Relaxed structures from a DFT study of these cases:
- a C vacancy with added 4 H near the interface of SiO2 on the polar faces of 4H-SiC
- a C vacancy near the interface of SiO2 on the polar faces of 4H-SiC

They can include metastable forms and reference structures, such as a clean host or a free molecule. Learned potentials proposed many of the starting structures, and made any amorphous part.

A periodic cell (C90H12O63Si120, charge +3, net moment 1 μB), relaxed in r2SCAN:
285
Lattice="11.0972 0 0 -0.4268 11.089 0 -0.8096 0.6209 25.9901" pbc="T T T"
C 4.066 4.631 0.481
C 4.936 1.63 0.616
C 3.187 7.624 0.593
C 10.865 0.101 0.726
C 7.974 1.029 0.692
C 1.893 2.378 0.723
C 10.017 3.033 0.744
C 7.037 3.878 0.737
C 0.963 5.276 0.67
C 6.182 6.854 0.666
C 8.299 9.018 0.67
C 5.317 9.809 0.747
C 2.33 10.557 0.72
C 9.21 6.036 0.751
C 0.203 8.284 0.769
Si 2.771 5.868 1.139
Si 3.632 2.895 1.198
Si 7.043 10.315 1.232
Si 1.468 0.654 1.34
Si 6.598 2.163 1.306
Si 5.747 5.128 1.259
Si 7.861 7.338 1.33
Si 4.893 8.085 1.298
Si 1.916 8.825 1.309
Si 4.043 11.039 1.322
Si 0.598 3.557 1.351
Si 8.743 4.292 1.352
Si -0.21 6.611 1.422
Si 9.995 9.501 1.35
Si 9.643 1.348 1.46
C 3.627 2.894 3.129
C 2.755 5.845 3.09
C 1.479 0.663 3.225
C 6.612 2.141 3.196
C 0.622 3.604 3.226
C 8.749 4.352 3.223
C 5.743 5.107 3.161
C 7.896 7.311 3.206
C 4.894 8.065 3.184
C 1.917 8.805 3.201
C 10.017 9.515 3.235
C 7.052 10.301 3.157
C 4.05 11.026 3.205
C 9.618 1.378 3.297
C -0.213 6.567 3.261
Si 6.187 0.418 3.818
Si 3.194 1.167 3.807
Si 8.319 2.625 3.847
Si 5.325 3.379 3.788
Si 2.342 4.125 3.767
Si 7.454 5.587 3.818
Si 4.462 6.338 3.783
Si 1.508 7.081 3.82
Si 6.604 8.568 3.81
Si 3.62 9.299 3.829
Si 0.224 1.888 3.89
Si 10.453 4.837 3.864
Si 9.593 7.809 3.872
Si 0.633 10.027 3.857
Si 8.74 10.746 3.872
C 6.19 0.407 5.714
C 3.196 1.158 5.714
C 8.329 2.63 5.726
C 5.33 3.374 5.693
C 2.338 4.136 5.677
C 7.465 5.593 5.716
C 4.466 6.337 5.698
C 1.493 7.084 5.723
C 6.604 8.557 5.716
C 3.62 9.288 5.727
C 0.219 1.894 5.773
C 10.452 4.849 5.751
C 9.596 7.806 5.757
C 0.636 10.031 5.761
C 8.74 10.75 5.759
Si 6.627 2.131 6.303
Si 3.604 2.891 6.265
Si 5.76 5.106 6.289
Si 2.757 5.856 6.31
Si 7.878 7.324 6.35
Si 4.9 8.062 6.35
Si 4.055 11.006 6.33
Si 1.498 0.668 6.387
Si 9.6 1.39 6.365
Si 0.645 3.626 6.358
Si 8.742 4.353 6.354
Si -0.211 6.577 6.36
Si 1.921 8.804 6.376
Si 10.026 9.531 6.388
Si 7.033 10.271 6.374
C 9.601 1.386 8.246
C 6.632 2.122 8.179
C 3.594 2.905 8.164
C 8.734 4.35 8.245
C 5.76 5.108 8.211
C 2.748 5.864 8.248
C -0.204 6.583 8.243
C 7.873 7.324 8.233
C 4.055 11.008 8.232
C 1.507 0.68 8.295
C 0.651 3.63 8.25
C 4.901 8.057 8.259
C 1.927 8.806 8.281
C 10.029 9.534 8.277
C 7.032 10.271 8.28
Si 4.041 4.639 8.557
Si 4.909 1.673 8.683
Si 10.045 3.101 8.849
Si 7.005 3.823 8.828
Si 9.17 6.106 8.83
Si 7.903 0.905 8.897
Si 1.914 2.415 8.926
Si 1.042 5.343 8.91
Si 6.179 6.832 8.893
Si 3.204 7.579 8.918
Si 0.214 8.305 8.903
Si 8.316 9.037 8.904
Si 5.328 9.781 8.911
Si 2.367 10.537 8.912
Si -0.639 11.262 8.91
H 4.853 1.871 10.12
H 3.971 3.911 10.138
C 10.035 3.084 10.716
C 6.937 3.758 10.703
C 9.159 6.093 10.682
C 7.954 0.877 10.823
C 1.042 5.341 10.823
C 6.17 6.77 10.797
C 3.203 7.543 10.832
C 0.217 8.299 10.796
C 8.317 9.014 10.802
C 5.341 9.736 10.83
C 2.408 10.569 10.818
C -0.624 11.257 10.808
C 1.866 2.437 10.863
Si 8.725 4.329 11.128
C 4.025 4.532 11.061
Si 1.497 0.678 11.446
H 5.609 1.019 11.443
Si -0.26 6.565 11.418
Si 7.89 7.273 11.412
Si 1.917 8.796 11.448
Si 10.03 9.531 11.416
Si 9.645 1.403 11.476
Si 0.557 3.636 11.485
Si 5.798 5.042 11.47
Si 2.713 5.851 11.512
Si 4.915 8.006 11.495
Si 7.059 10.238 11.464
H 4.192 1.764 11.643
Si 6.807 2.096 11.593
Si 4.075 10.837 11.631
Si 3.361 2.942 11.862
C 8.717 4.324 12.854
C 1.493 0.677 13.302
C 5.814 5.064 13.333
C -0.29 6.535 13.316
C 7.898 7.257 13.304
C 1.882 8.8 13.316
C 10.019 9.551 13.281
C 7.026 10.265 13.348
C 0.545 3.63 13.439
C 2.761 5.856 13.413
C 4.918 8.037 13.432
C 9.593 1.442 13.456
C 6.624 2.163 13.473
C 4.028 10.957 13.492
C 3.509 2.953 13.734
Si 10.186 4.8 13.88
Si 7.636 5.433 13.85
Si 1.405 7.086 13.943
Si 9.59 7.814 13.881
Si 0.61 10.041 13.925
Si 6.188 0.394 14.046
Si 0.231 1.871 14.036
Si 8.38 2.881 13.956
Si 4.542 6.29 13.981
Si 6.665 8.51 13.999
Si 8.737 10.763 13.966
Si 3.151 1.117 14.089
Si 5.347 3.418 14.082
Si 3.55 9.181 14.103
Si 2.172 4.234 14.191
C 8.737 4.422 15.187
H 1.241 7.184 15.387
O 9.527 7.942 15.507
O 6.057 0.401 15.644
O 4.764 6.155 15.6
O 6.982 8.554 15.622
O 0.621 10.199 15.566
O 8.728 10.508 15.59
O 2.955 0.917 15.694
O 0.453 1.668 15.683
O 5.574 3.646 15.688
O 3.305 8.903 15.694
O 1.811 4.573 15.754
Si 8.478 9 16.179
Si 1.493 0.513 16.296
H 8.731 4.467 16.273
Si 5.152 4.925 16.605
Si 6.228 0.738 17.213
H 10.445 1.874 17.184
Si 2.329 5.156 17.193
O 2.409 6.766 17.176
Si 3.071 8.247 17.185
O 7.461 1.773 17.32
O 3.805 4.533 17.398
O 6.206 5.33 17.743
O 8.732 8.954 17.742
O 4.892 1.458 17.788
O 4.548 8.17 17.81
O 6.085 10.397 17.925
O 1.163 11.509 17.889
O 10.021 1.566 17.994
O 2.1 9.144 18.107
Si 8.595 2.17 18.407
O 1.462 4.589 18.425
O 8.684 3.793 18.523
O 8.926 6.486 18.725
Si 5.564 9.059 18.689
Si 8.369 7.986 18.988
Si 1.451 10.333 18.999
O 6.759 8.062 19.107
Si 4.544 2.211 19.189
O 2.976 2.583 19.301
Si 5.858 5.051 19.346
O 5.462 3.491 19.455
Si 8.685 5.082 19.51
Si 1.871 3.672 19.716
O 0.03 9.994 19.662
O 8.135 1.457 19.786
H 4.803 5.93 19.844
O 4.793 9.541 20.007
O 7.223 5.229 20.196
O 2.46 10.685 20.233
O 4.952 1.154 20.333
O 0.523 2.961 20.265
O 9.021 8.588 20.324
O 9.806 4.867 20.647
Si 4.022 10.76 20.707
Si 10.065 9.702 20.839
O 2.438 4.614 20.938
Si 8.65 1.175 21.284
Si -0.537 3.602 21.322
O 9.245 11.006 21.331
O 1.06 6.706 21.745
O 9.478 2.495 21.752
O -0.233 9.053 22.095
O 7.338 0.922 22.221
Si 1.632 5.25 22.191
O 4.498 10.649 22.254
O 0.372 4.247 22.533
Si 0.201 7.655 22.732
Si 5.615 11.507 23.063
O 9.962 6.808 23.167
O 2.503 5.53 23.535
O 5.235 1.559 23.846
O 1.139 7.921 24.04
O 8.819 4.457 24.076
O 4.109 3.701 24.196
O 3.956 8.179 24.242
O 2.616 1.591 24.339
O 9.785 2.026 24.295
O 5.093 5.979 24.291
O 6.716 8.218 24.259
O 2.414 10.117 24.307
O 8.722 10.362 24.304
O 6.159 10.629 24.303
O 0.011 11.217 24.301
Si 9.587 5.866 24.399
Si 3.683 5.177 24.575
Si 4.072 2.205 24.715
Si 2.456 8.559 24.72
Si 5.339 7.505 24.776
Si 7.331 9.659 24.796
Si 9.647 11.612 24.842
Si 1.512 11.315 24.857
Si 8.802 3.105 25.002
O 7.455 2.12 25.295
O -0.111 5.713 25.27
O 8.584 6.767 25.342
H 1 3.011 25.617
H 6.26 4.487 25.632
H 4.476 10.439 25.645
H -0.629 8.853 25.664

A periodic cell (C90H12O63Si120, charge +3, net moment 1 μB), relaxed in r2SCAN:
285
Lattice="11.0972 0 0 -0.4268 11.089 0 -0.8096 0.6209 25.9901" pbc="T T T"
C 4.059 4.632 0.484
C 4.93 1.632 0.623
C 3.181 7.623 0.599
C 10.859 0.103 0.73
C 7.968 1.033 0.698
C 1.889 2.379 0.73
C 7.031 3.88 0.744
C 0.959 5.279 0.678
C 6.177 6.854 0.671
C 8.291 9.019 0.674
C 2.324 10.557 0.726
C 10.014 3.036 0.751
C 9.205 6.04 0.757
C 0.197 8.285 0.772
C 5.31 9.81 0.754
Si 3.627 2.897 1.208
Si 2.766 5.867 1.15
Si 7.036 10.317 1.236
Si 1.463 0.655 1.346
Si 6.591 2.167 1.314
Si 5.74 5.129 1.268
Si 7.855 7.339 1.336
Si 4.887 8.084 1.305
Si 1.909 8.824 1.315
Si 4.035 11.04 1.329
Si 0.596 3.56 1.36
Si 8.737 4.297 1.358
Si -0.214 6.612 1.428
Si 9.989 9.502 1.353
Si 9.638 1.351 1.464
C 3.624 2.895 3.137
C 2.753 5.841 3.102
C 1.475 0.663 3.231
C 6.604 2.146 3.204
C 0.623 3.606 3.236
C 8.743 4.357 3.229
C 5.736 5.108 3.17
C 7.889 7.311 3.213
C 4.888 8.063 3.19
C 1.909 8.801 3.205
C 10.01 9.516 3.238
C 7.045 10.303 3.162
C 4.041 11.028 3.213
C 9.613 1.38 3.3
C -0.216 6.568 3.267
Si 6.178 0.422 3.822
Si 3.189 1.173 3.821
Si 8.313 2.63 3.847
Si 5.315 3.385 3.805
Si 2.345 4.123 3.791
Si 7.443 5.588 3.833
Si 4.457 6.336 3.802
Si 1.508 7.074 3.833
Si 6.596 8.569 3.813
Si 3.613 9.297 3.83
Si 0.22 1.889 3.892
Si 10.451 4.838 3.867
Si 9.588 7.808 3.876
Si 0.628 10.025 3.858
Si 8.733 10.747 3.872
C 6.178 0.414 5.719
C 3.188 1.167 5.728
C 8.325 2.638 5.724
C 5.322 3.381 5.71
C 2.346 4.127 5.707
C 7.45 5.593 5.732
C 4.462 6.337 5.715
C 1.499 7.067 5.733
C 6.596 8.56 5.72
C 3.61 9.283 5.721
C 0.215 1.895 5.774
C 10.454 4.849 5.751
C 9.591 7.805 5.761
C 0.628 10.026 5.761
C 8.731 10.754 5.761
Si 9.595 1.398 6.348
Si 6.618 2.148 6.295
Si 3.614 2.894 6.331
Si 8.742 4.363 6.35
Si 5.738 5.107 6.344
Si 4.035 11 6.319
Si 1.49 0.664 6.384
Si 0.65 3.627 6.362
Si 2.771 5.838 6.367
Si -0.208 6.575 6.359
Si 7.871 7.324 6.352
Si 4.889 8.061 6.353
Si 1.912 8.79 6.37
Si 10.017 9.53 6.385
Si 7.019 10.274 6.363
C 9.6 1.403 8.239
C 6.634 2.147 8.172
C 3.621 2.886 8.244
C 8.748 4.364 8.239
C 5.737 5.108 8.247
C -0.205 6.581 8.243
C 7.865 7.336 8.238
C 4.024 10.987 8.208
C 1.485 0.669 8.292
C 0.661 3.626 8.254
C 2.772 5.831 8.278
C 4.889 8.065 8.264
C 1.91 8.788 8.269
C 10.011 9.539 8.281
C 7.013 10.284 8.279
Si 4.921 1.627 8.677
Si 7.902 0.927 8.803
Si 10.054 3.12 8.839
Si 7.018 3.867 8.82
Si 9.172 6.123 8.826
Si 1.929 2.397 8.915
Si 4.046 4.593 8.911
Si 1.062 5.348 8.907
Si 6.166 6.836 8.888
Si 3.19 7.558 8.912
Si 0.198 8.3 8.897
Si 8.296 9.049 8.901
Si 5.294 9.791 8.902
Si 2.329 10.511 8.895
Si -0.661 11.267 8.899
H 5.097 1.508 10.126
H 6.686 1.091 10.511
C 10.054 3.114 10.714
C 7.05 3.933 10.69
C 9.174 6.154 10.685
C 7.763 0.94 10.822
C 1.925 2.404 10.84
C 4.054 4.568 10.84
C 1.052 5.346 10.827
C 6.155 6.859 10.797
C 3.184 7.555 10.831
C 0.17 8.3 10.794
C 8.271 9.065 10.806
C 5.259 9.843 10.84
C 2.26 10.481 10.798
C -0.724 11.294 10.804
Si 8.782 4.416 11.136
Si 1.441 0.672 11.43
Si 5.772 5.13 11.42
Si -0.254 6.577 11.416
Si 7.878 7.313 11.412
Si 1.858 8.763 11.441
Si 9.993 9.548 11.417
H 4.085 1.304 11.495
Si 9.605 1.485 11.495
H 5.288 2.43 11.538
Si 0.611 3.638 11.481
Si 2.757 5.836 11.484
Si 4.875 8.065 11.495
Si 6.986 10.247 11.494
Si 3.866 10.847 11.627
Si 6.781 2.467 11.744
Si 3.513 2.966 11.664
C 8.746 4.332 12.867
C 1.481 0.677 13.282
C 5.823 5.078 13.306
C -0.283 6.545 13.315
C 7.901 7.277 13.305
C 1.872 8.792 13.317
C 10.012 9.565 13.281
C 9.583 1.459 13.447
C 0.571 3.63 13.43
C 2.783 5.853 13.388
C 4.913 8.053 13.433
C 7.015 10.281 13.36
C 4.006 10.946 13.495
C 6.688 2.2 13.577
C 3.585 2.925 13.563
Si 7.652 5.453 13.841
Si 10.216 4.817 13.885
Si 1.417 7.073 13.935
Si 9.595 7.824 13.883
Si 0.612 10.043 13.919
Si 6.173 0.405 14.046
Si 3.15 1.133 14.037
Si 0.238 1.875 14.02
Si 8.418 2.91 14.019
Si 4.55 6.3 13.969
Si 6.658 8.518 14.006
Si 8.732 10.773 13.966
Si 5.358 3.441 14.081
Si 2.228 4.215 14.12
Si 3.541 9.181 14.113
C 8.775 4.46 15.205
H 1.258 7.137 15.38
O 9.533 7.96 15.507
O 6.025 0.392 15.642
O 4.779 6.182 15.591
O 6.984 8.565 15.626
O 0.651 10.218 15.557
O 8.725 10.523 15.589
O 2.933 1.021 15.651
O 0.419 1.666 15.668
O 5.519 3.673 15.688
O 1.944 4.502 15.712
O 3.292 8.903 15.703
Si 8.479 9.013 16.181
Si 1.5 0.544 16.278
H 8.771 4.524 16.291
Si 5.16 4.964 16.613
Si 6.216 0.731 17.209
H 10.426 1.855 17.174
Si 2.35 5.139 17.17
O 2.386 6.753 17.153
Si 3.051 8.235 17.188
O 7.453 1.764 17.31
O 3.839 4.591 17.454
O 6.239 5.343 17.736
O 8.734 8.964 17.742
O 4.883 1.456 17.783
O 4.526 8.158 17.823
O 1.615 0.428 17.868
O 6.07 10.387 17.915
O 10.009 1.553 17.989
O 2.075 9.129 18.108
Si 8.586 2.164 18.402
O 1.453 4.553 18.372
O 8.684 3.789 18.511
O 8.93 6.487 18.714
Si 5.554 9.05 18.688
Si 8.37 7.986 18.983
Si 1.449 10.34 18.989
O 6.759 8.058 19.094
Si 4.552 2.215 19.186
O 2.986 2.592 19.297
Si 5.875 5.051 19.339
O 5.483 3.488 19.437
Si 8.695 5.08 19.499
Si 1.866 3.674 19.692
O 0.025 10.024 19.658
O 8.124 1.459 19.783
H 4.821 5.928 19.839
O 4.798 9.54 20.011
O 0.526 2.955 20.248
O 7.237 5.226 20.192
O 2.467 10.69 20.215
O 4.96 1.156 20.326
O 9.026 8.589 20.315
O 9.822 4.866 20.628
Si 4.026 10.764 20.703
Si 10.064 9.709 20.835
O 2.423 4.637 20.901
Si 8.642 1.179 21.283
Si -0.53 3.598 21.309
O 9.232 11.004 21.327
O 9.481 2.496 21.741
O 1.053 6.713 21.741
O -0.234 9.056 22.088
O 7.332 0.931 22.222
Si 1.633 5.257 22.175
O 4.493 10.658 22.252
O 0.381 4.242 22.518
Si 0.198 7.659 22.733
Si 5.611 11.513 23.066
O 9.961 6.81 23.171
O 2.509 5.528 23.517
O 5.23 1.561 23.852
O 1.137 7.922 24.039
O 8.82 4.46 24.081
O 4.102 3.702 24.201
O 3.95 8.179 24.248
O 2.611 1.591 24.345
O 9.777 2.027 24.296
O 5.088 5.98 24.294
O 6.71 8.219 24.264
O 2.408 10.117 24.313
O 8.716 10.364 24.309
O 6.155 10.63 24.303
O 0.006 11.22 24.305
Si 9.586 5.871 24.407
Si 3.677 5.178 24.575
Si 4.066 2.206 24.723
Si 2.451 8.559 24.727
Si 5.334 7.505 24.782
Si 7.326 9.66 24.801
Si 9.641 11.614 24.847
Si 1.506 11.315 24.864
Si 8.799 3.108 25.008
O 7.45 2.126 25.301
O -0.112 5.716 25.276
O 8.581 6.771 25.346
H 0.996 3.013 25.624
H 6.253 4.49 25.639
H -0.636 8.853 25.667
H 4.467 10.439 25.651

A periodic cell (C90H12O63Si120, charge +3, net moment 1 μB), relaxed in r2SCAN:
285
Lattice="11.0972 0 0 -0.4268 11.089 0 -0.8096 0.6209 25.9901" pbc="T T T"
C 4.061 4.633 0.487
C 4.932 1.633 0.627
C 3.181 7.623 0.601
C 10.863 0.104 0.734
C 7.971 1.034 0.701
C 1.891 2.38 0.737
C 7.034 3.881 0.746
C 0.959 5.279 0.681
C 6.179 6.856 0.672
C 8.293 9.021 0.676
C 2.326 10.559 0.73
C 10.017 3.036 0.756
C 9.206 6.04 0.756
C 0.197 8.286 0.773
C 5.311 9.813 0.756
Si 3.63 2.898 1.209
Si 2.767 5.867 1.152
Si 7.038 10.319 1.237
Si 6.595 2.167 1.314
Si 5.743 5.13 1.267
Si 7.857 7.342 1.337
Si 4.889 8.086 1.303
Si 1.909 8.825 1.314
Si 4.036 11.042 1.332
Si 1.465 0.656 1.351
Si 0.599 3.56 1.367
Si 8.74 4.297 1.359
Si -0.213 6.615 1.43
Si 9.99 9.504 1.355
Si 9.641 1.351 1.466
C 3.628 2.897 3.144
C 2.753 5.841 3.108
C 1.478 0.666 3.24
C 6.608 2.147 3.206
C 0.627 3.606 3.246
C 8.746 4.358 3.23
C 5.738 5.111 3.17
C 7.89 7.315 3.214
C 4.89 8.065 3.188
C 1.908 8.802 3.204
C 10.011 9.519 3.24
C 7.046 10.305 3.163
C 4.041 11.03 3.218
C 9.616 1.381 3.303
C -0.217 6.57 3.267
Si 6.181 0.421 3.823
Si 3.191 1.177 3.825
Si 8.319 2.631 3.848
Si 5.323 3.387 3.8
Si 2.349 4.122 3.797
Si 7.447 5.591 3.832
Si 4.458 6.34 3.799
Si 1.505 7.076 3.832
Si 6.597 8.572 3.816
Si 3.611 9.294 3.826
Si 0.219 1.889 3.901
Si 10.452 4.84 3.871
Si 9.588 7.811 3.878
Si 0.627 10.027 3.861
Si 8.733 10.749 3.878
C 6.178 0.413 5.719
C 3.194 1.175 5.749
C 8.331 2.638 5.723
C 5.339 3.386 5.712
C 2.358 4.121 5.734
C 7.454 5.598 5.73
C 4.46 6.34 5.711
C 1.493 7.07 5.729
C 6.594 8.564 5.722
C 3.604 9.277 5.715
C 0.211 1.895 5.783
C 10.456 4.849 5.754
C 9.591 7.808 5.761
C 0.628 10.031 5.762
C 8.729 10.755 5.766
Si 6.633 2.143 6.292
Si 3.65 2.898 6.304
Si 5.743 5.12 6.337
Si 4.037 10.985 6.307
Si 1.484 0.667 6.393
Si 9.589 1.395 6.371
Si 0.644 3.623 6.373
Si 8.742 4.363 6.353
Si 2.766 5.853 6.359
Si -0.214 6.577 6.363
Si 7.871 7.33 6.354
Si 4.889 8.063 6.353
Si 1.906 8.792 6.371
Si 10.014 9.533 6.392
Si 7.02 10.278 6.381
C 6.637 2.148 8.158
C 8.735 4.363 8.236
C 5.73 5.121 8.235
C -0.216 6.581 8.243
C 7.862 7.341 8.236
C 4.01 10.942 8.191
C 1.476 0.668 8.295
C 9.579 1.398 8.255
C 3.602 2.886 8.296
C 0.648 3.629 8.259
C 2.74 5.866 8.265
C 4.881 8.061 8.262
C 1.894 8.794 8.267
C 10.005 9.539 8.281
C 7.004 10.29 8.289
Si 5.006 1.504 8.653
Si 7.006 3.87 8.825
Si 9.16 6.123 8.831
Si 7.88 0.93 8.909
Si 1.867 2.384 8.944
Si 10.037 3.112 8.855
Si 4.038 4.74 8.913
Si 1.039 5.352 8.92
Si 6.17 6.85 8.893
Si 3.177 7.586 8.922
Si 0.184 8.3 8.906
Si 8.29 9.057 8.912
Si 5.302 9.772 8.919
Si 2.311 10.505 8.912
Si -0.676 11.265 8.915
H 4.106 2.92 9.295
H 5.089 1.492 10.107
C 10.062 3.105 10.721
C 7.022 3.911 10.681
C 9.158 6.145 10.683
C 7.813 0.973 10.839
C 1.947 2.402 10.85
C 4.04 4.615 10.824
C 1.046 5.347 10.831
C 6.154 6.86 10.793
C 3.177 7.567 10.832
C 0.159 8.29 10.797
C 8.264 9.077 10.807
C 5.26 9.834 10.839
C 2.256 10.468 10.803
C -0.695 11.288 10.81
Si 8.766 4.395 11.128
Si 1.449 0.663 11.441
Si 5.78 5.128 11.418
Si -0.272 6.57 11.423
Si 7.873 7.324 11.412
Si 1.845 8.762 11.449
Si 9.989 9.551 11.421
H 4.13 1.244 11.474
Si 9.579 1.448 11.489
H 5.196 2.512 11.487
Si 0.605 3.635 11.492
Si 2.741 5.857 11.491
Si 4.878 8.069 11.498
Si 6.984 10.311 11.474
Si 6.761 2.331 11.604
Si 3.87 10.833 11.631
Si 3.542 2.994 11.675
C 8.737 4.334 12.855
C 1.477 0.675 13.289
C 5.813 5.079 13.293
C -0.295 6.538 13.319
C 7.893 7.277 13.301
C 1.861 8.786 13.323
C 10.005 9.564 13.285
C 0.564 3.628 13.433
C 2.775 5.854 13.389
C 4.907 8.05 13.432
C 7.008 10.285 13.351
C 9.584 1.457 13.456
C 6.649 2.185 13.485
C 3.996 10.927 13.503
C 3.579 2.929 13.56
Si 7.641 5.448 13.831
Si 10.197 4.805 13.884
Si 1.404 7.069 13.94
Si 9.585 7.823 13.882
Si 0.604 10.042 13.925
Si 6.166 0.41 14.027
Si 3.149 1.127 14.033
Si 0.226 1.872 14.028
Si 8.387 2.892 13.967
Si 5.365 3.43 14.048
Si 4.548 6.297 13.965
Si 6.653 8.527 13.997
Si 8.722 10.778 13.966
Si 2.22 4.212 14.118
Si 3.534 9.176 14.116
C 8.738 4.436 15.188
H 1.249 7.128 15.387
O 9.524 7.955 15.507
O 6.031 0.426 15.627
O 4.776 6.166 15.586
O 6.977 8.568 15.62
O 0.653 10.219 15.562
O 8.72 10.522 15.589
O 2.938 1.026 15.65
O 0.424 1.668 15.677
O 5.532 3.655 15.66
O 1.94 4.498 15.71
O 3.287 8.888 15.705
Si 8.472 9.013 16.176
Si 1.507 0.546 16.278
H 8.724 4.488 16.274
Si 5.166 4.938 16.593
Si 6.216 0.738 17.197
H 10.419 1.83 17.165
Si 2.359 5.124 17.166
O 2.397 6.738 17.158
Si 3.052 8.224 17.19
O 7.453 1.768 17.318
O 3.846 4.561 17.436
O 6.243 5.32 17.719
O 8.735 8.966 17.738
O 4.885 1.457 17.785
O 4.526 8.155 17.827
O 6.066 10.387 17.895
O 1.201 11.512 17.869
O 10.012 1.548 17.993
O 2.072 9.114 18.111
Si 8.59 2.164 18.403
O 1.464 4.545 18.374
O 8.694 3.788 18.514
O 8.937 6.489 18.714
Si 5.559 9.053 18.677
Si 8.374 7.988 18.977
Si 1.456 10.333 18.986
O 6.762 8.058 19.084
Si 4.555 2.213 19.188
O 2.988 2.584 19.309
Si 5.875 5.048 19.323
O 5.481 3.489 19.446
Si 8.696 5.082 19.496
Si 1.869 3.668 19.695
O 0.031 10.026 19.661
O 8.129 1.463 19.788
H 4.821 5.932 19.812
O 4.817 9.545 20.008
O 7.235 5.231 20.181
O 2.476 10.679 20.213
O 4.965 1.156 20.331
O 0.525 2.957 20.253
O 9.026 8.593 20.312
O 9.816 4.868 20.634
Si 4.034 10.761 20.699
Si 10.065 9.711 20.831
O 2.425 4.633 20.906
Si 8.646 1.18 21.285
Si -0.532 3.601 21.311
O 9.236 11.007 21.331
O 9.482 2.497 21.75
O 1.058 6.714 21.743
O -0.235 9.057 22.088
O 7.337 0.931 22.228
Si 1.632 5.256 22.175
O 4.496 10.654 22.252
O 0.378 4.247 22.522
Si 0.2 7.661 22.73
Si 5.612 11.511 23.064
O 9.964 6.811 23.173
O 2.508 5.527 23.521
O 5.23 1.558 23.855
O 1.137 7.925 24.04
O 8.82 4.462 24.086
O 4.108 3.702 24.207
O 9.784 2.03 24.302
O 5.089 5.981 24.297
O 3.952 8.18 24.25
O 6.713 8.219 24.266
O 2.412 10.12 24.32
O 8.718 10.367 24.313
O 6.155 10.63 24.305
O 0.008 11.219 24.309
O 2.611 1.594 24.35
Si 9.589 5.871 24.406
Si 3.678 5.179 24.575
Si 4.069 2.206 24.724
Si 2.452 8.56 24.727
Si 5.336 7.507 24.782
Si 7.327 9.662 24.801
Si 9.644 11.616 24.849
Si 1.508 11.317 24.867
Si 8.803 3.11 25.011
O 7.454 2.127 25.304
O -0.112 5.717 25.28
O 8.585 6.774 25.348
H 0.997 3.014 25.631
H 6.255 4.49 25.64
H -0.638 8.854 25.668
H 4.467 10.445 25.654
